Simulation summary

| Formula | Symmetry | Functional | Calculated electronic band gap [eV] |
|---|---|---|---|
| CuZn2As | #225 | HISS+SOC | 0.00 |